YbPb in P4/mmm, (110) surface, 10.0 Å film
functional: PBEsol
γ_surf: 0.69 J/m^2

LaIrRhSb2 in P4/nmm, (100) surface, 6.8 Å film
functional: r²SCAN+SOC
average DOS within approximately ±0.2 eV of the Fermi level: 0.737 states/eV per atom

Sn5S6 in C2/m, (010) facet, 11.2 Å thick
functional: HSE06
theoretical smallest direct gap: 1.092 eV

Si8C2Sn5Ge in Amm2
functional: HSE06
remark: doubtful: it includes the strain energy of another functional's geometry
formation enthalpy: 0.41 eV atom⁻¹

Pt6Ag5 in C2/m, (100) surface, 7.4 Å film
functional: HSE06
average DOS within approximately ±0.2 eV of the Fermi level: 0.480 states/eV per atom

WMoS3Se in Pmn2_1, two-dimensional (2D) nanosheet, 1L
functional: r²SCAN+D3(BJ)
remark: doubtful
ionization energy: 6.09 eV

Ta4VGe3 in I4/mcm, (101) facet, 11.1 Å thick
functional: HISS
theoretical electronic band gap: 0.00 eV

Sr2Pd4PSb3 in P-4m2
functional: v2-sregTM
average DOS within approximately ±0.4 eV of the Fermi level: 0.486 states/eV per atom

In2Al5As6Sb in R3m, Si substituting for As (site 3 of 6), 16.7% Si
functional: r2SCAN
remark: doubtful
total magnetic moment per cell: 0.101 μ_B
highest spin magnetic moment among all atomic sites: 0.059 μ_B

Y4AgAl3 in P4/mmm, (110) facet, 5.0 Å thick
functional: r2SCAN
work function: 3.09 eV

CeAu4ZnGa in I-4m2
functional: MACE-MPA-0 (machine-learned potential)
Debye temperature derived from elastic moduli: 135.1 K

HfNi2Si2 in P4/nmm, (100) surface, 3.7 Å film
functional: r2SCAN
work function: 4.45 eV

HfTiTeS2Se in P1
functional: LDA
remark: doubtful: it includes the strain energy of another functional's geometry
alloy formation enthalpy from the Cm parent compounds HfTiS3Se and HfTiTe3Se: 23.06 meV atom⁻¹

stannite Cu2ZnGeTe4
functional: HSE06
remark: doubtful
theoretical widest DOS gap near the Fermi level EF: 0.405 eV

ScFeCo2C in P4/mmm, Al substituting for Co, 1 in 12
functional: PBEsol
unit-cell parameter a: 3.785 Å
lattice parameter c: 3.774 Å
mean distance between the dopant and its 2 nearest neighbours: 2.020 Å
relative change in volume per atom: 1.282 %

ZnGa2SnN4 in Pmm2
functional: PBEsol
atomic volume: 12.4 A^3/atom

CaAgAsO4 in I-4
functional: MACE-MPA-0 (machine-learned potential)
formation enthalpy: -1.75 eV atom⁻¹

SrCaGa4 in F-43m
functional: PBEsol
remark: doubtful
average DOS within approximately ±0.4 eV of the Fermi level: 0.537 states/eV per atom

ScZrN in P3m1, C at the N position, substituted fraction x = 1/9
functional: r2SCAN
substitutional energy: 2.07 eV

Pb2Ti3O8 in P-1, Sb substituting for Pb, 1 in 4
functional: r2SCAN
substitutional energy: 1.19 eV

Ir2Rh7 in P-31m, (11-20) surface, 4.6 Å film
functional: r2SCAN
mean nearest-neighbour (NN) spacing: 2.533 Å
separation of the film's two opposite outermost atomic planes: 3.343 Å
shortest interatomic distance: 2.506 Å

LuAu3 in Pmmn
functional: r2SCAN
atomic volume: 19.0 A^3/atom

Ge2VF8 in C2/m, neutral F-site vacancy (next to 1 Ge and 1 V), pure-element reservoirs, 33-atom supercell
functional: r²SCAN+D3(BJ)
formation energy E_f: 3.55 eV

TaSn2SSe5 in Cm, two-dimensional (2D) nanosheet, 1L
functional: BEEF-vdW
remark: doubtful
work function: 5.49 eV